DFT results

- Co2InMn in P4/mmm: DFT-r2SCAN mean atoms-in-molecules (AIM) basin volume for Co 13.3 Å³, mean atoms-in-molecules (AIM) basin volume for Mn 11.3 Å³, mean atoms-in-molecules (AIM) basin volume for In 16.0 Å³
- Cu3AsSe2S2 in C2: DFT-r2SCAN mean atoms-in-molecules (AIM) basin volume for Cu 14.1 Å³, mean atoms-in-molecules (AIM) basin volume for As 17.8 Å³, mean atoms-in-molecules (AIM) basin volume for Se 26.1 Å³, mean atoms-in-molecules (AIM) basin volume for S 22.6 Å³
- K2LaS4U in P2/m: r2SCAN+rVV10 mean atoms-in-molecules (AIM) basin volume for K 21.2 Å³, mean atoms-in-molecules (AIM) basin volume for La 21.4 Å³, mean atoms-in-molecules (AIM) basin volume for U 21.9 Å³, mean atoms-in-molecules (AIM) basin volume for S 34.3 Å³
- Co3La2Si in R-3m: DFT-r2SCAN mean atoms-in-molecules (AIM) basin volume for La 19.4 Å³, mean atoms-in-molecules (AIM) basin volume for Co 14.8 Å³, mean atoms-in-molecules (AIM) basin volume for Si 16.4 Å³
- TaNbFe in I4mm: DFT-r2SCAN mean atoms-in-molecules (AIM) basin volume for Ta 17.1 Å³, mean atoms-in-molecules (AIM) basin volume for Nb 15.9 Å³, mean atoms-in-molecules (AIM) basin volume for Fe 14.7 Å³
- Al2Pt9Sb in P4/mmm: DFT-r2SCAN mean atoms-in-molecules (AIM) basin volume for Pt 17.6 Å³, mean atoms-in-molecules (AIM) basin volume for Al 5.2 Å³, mean atoms-in-molecules (AIM) basin volume for Sb 14.8 Å³
- W3Mo3Al2 in R32: DFT-r2SCAN mean atoms-in-molecules (AIM) basin volume for W 19.2 Å³, mean atoms-in-molecules (AIM) basin volume for Mo 16.6 Å³, mean atoms-in-molecules (AIM) basin volume for Al 7.3 Å³
- B2CaRu2 in C2/c: DFT-r2SCAN mean atoms-in-molecules (AIM) basin volume for Ca 12.8 Å³, mean atoms-in-molecules (AIM) basin volume for Ru 18.7 Å³, mean atoms-in-molecules (AIM) basin volume for B 10.1 Å³
- Ba2FeO6W in Immm: r2SCAN+U mean atoms-in-molecules (AIM) basin volume for Ba 21.3 Å³, mean atoms-in-molecules (AIM) basin volume for Fe 9.3 Å³, mean atoms-in-molecules (AIM) basin volume for W 8.4 Å³, mean atoms-in-molecules (AIM) basin volume for O 12.6 Å³
- FeI10Y6 in P-1: r2SCAN+rVV10 mean atoms-in-molecules (AIM) basin volume for Y 17.3 Å³, mean atoms-in-molecules (AIM) basin volume for Fe 32.8 Å³, mean atoms-in-molecules (AIM) basin volume for I 47.5 Å³
- grattarolaite (Fe3O7P): r2SCAN+U mean atoms-in-molecules (AIM) basin volume for Fe 8.6 Å³, mean atoms-in-molecules (AIM) basin volume for P 2.7 Å³, mean atoms-in-molecules (AIM) basin volume for O 14.2 Å³
- C16H14Cl2N4OZn in P-1: r2SCAN+rVV10 mean atoms-in-molecules (AIM) basin volume for Zn 11.7 Å³, mean atoms-in-molecules (AIM) basin volume for C 10.7 Å³, mean atoms-in-molecules (AIM) basin volume for O 14.2 Å³, mean atoms-in-molecules (AIM) basin volume for N 10.6 Å³, mean atoms-in-molecules (AIM) basin volume for H 5.9 Å³, mean atoms-in-molecules (AIM) basin volume for Cl 32.8 Å³
- C12H14N10O in P-1: r2SCAN+rVV10 mean atoms-in-molecules (AIM) basin volume for C 8.0 Å³, mean atoms-in-molecules (AIM) basin volume for H 3.8 Å³, mean atoms-in-molecules (AIM) basin volume for O 19.6 Å³, mean atoms-in-molecules (AIM) basin volume for N 15.7 Å³
- Cl6MgTlV in C2/c: r2SCAN+U+rVV10 mean atoms-in-molecules (AIM) basin volume for Tl 32.6 Å³, mean atoms-in-molecules (AIM) basin volume for Mg 5.4 Å³, mean atoms-in-molecules (AIM) basin volume for V 9.4 Å³, mean atoms-in-molecules (AIM) basin volume for Cl 31.1 Å³
- NbV2W in Fm-3m: DFT-r2SCAN mean atoms-in-molecules (AIM) basin volume for Nb 15.8 Å³, mean atoms-in-molecules (AIM) basin volume for V 11.4 Å³, mean atoms-in-molecules (AIM) basin volume for W 21.4 Å³
- C16H12FeO2Se in P-1: r2SCAN+rVV10 mean atoms-in-molecules (AIM) basin volume for Fe 9.6 Å³, mean atoms-in-molecules (AIM) basin volume for H 6.7 Å³, mean atoms-in-molecules (AIM) basin volume for C 11.2 Å³, mean atoms-in-molecules (AIM) basin volume for O 20.0 Å³, mean atoms-in-molecules (AIM) basin volume for Se 31.3 Å³